Computed values

Ag2ZnGeTe4 [I-4] / r²SCAN+rVV10 / ρ_calc: 5.97 g/cm3 / energy relative to the most stable decomposition products: -2 meV per atom / cohesion energy: 2.93 eV/atom
ThB2C [R-3m] / r2SCAN / ρ_calc: 8.89 g/cm3 / energy relative to the most stable decomposition products: -7 meV per atom / cohesion energy: 7.06 eV/atom / N(EF): 0.17 per eV per atom
Nb3Mo5 [Im-3m] / r2SCAN / ρ_calc: 9.61 g/cm3 / energy relative to the most stable decomposition products: 10 meV per atom / cohesion energy: 6.04 eV/atom / N(EF): 0.48 per eV per atom
LuRu6P4 [P-6m2] / r2SCAN / ρ_calc: 9.89 g/cm3 / energy relative to the most stable decomposition products: -1 meV per atom / cohesion energy: 5.86 eV/atom / N(EF): 0.40 per eV per atom
Sc6Fe2Cd [Immm] / r2SCAN / ρ_calc: 4.36 g/cm3 / energy relative to the most stable decomposition products: 52 meV per atom / cohesion energy: 3.92 eV/atom / N(EF): 1.02 per eV per atom
NbPSe [Immm] / r2SCAN / ρ_calc: 6.38 g/cm3 / energy relative to the most stable decomposition products: 57 meV per atom / cohesion energy: 4.95 eV/atom / N(EF): 0.35 per eV per atom
HfTiN [P3m1] / r2SCAN / ρ_calc: 9.53 g/cm3 / energy relative to the most stable decomposition products: 64 meV per atom / cohesion energy: 6.65 eV/atom / N(EF): 0.84 per eV per atom
α-dibismuth tritelluride / r²SCAN+rVV10 / ρ_calc: 7.59 g/cm3 / energy relative to the most stable decomposition products: -64 meV per atom / cohesion energy: 2.79 eV/atom [expt.: density = 7.7 g/cm³ (rhombohedral, 293 K), cohesive energy = 2.34 eV per atom (heats of formation)]
La4CoBi2 [I4/mmm] / r²SCAN+rVV10 / ρ_calc: 7.73 g/cm3 / energy relative to the most stable decomposition products: 17 meV per atom / cohesion energy: 4.62 eV/atom / N(EF): 0.74 per eV per atom
SrPd5 [P6/mmm] / vdW-DF-cx / ρ_calc: 9.43 g/cm3 / energy relative to the most stable decomposition products: -2 meV per atom / N(EF): 0.89 per eV per atom [expt.: density = 9.266 g/cm³ (Cu5Ca type)]
triplite (manganese(II) phosphate fluoride) / r²SCAN+U / ρ_calc: 3.87 g/cm3 / energy relative to the most stable decomposition products: -40 meV per atom
elemental manganese [Im-3m] / OFR2 / ρ_calc: 8.35 g/cm3 / N(EF): 1.38 per eV per atom [expt.: Mn (bcc): density = 7.43 g/cm³ (293 K)]